Calculated properties

Calculations on Si2O3 (R-3c) with HSE (remark: without LO-TO splitting) yield a highest zone-center phonon of 1173 cm⁻¹.